DFT results

| crystal | symmetry | theory | computed band gap E_g [eV] |
|---|---|---|---|
| Cs2Li2PbBr6 | C2/m, monoclinic | HSE06 | 4.4 |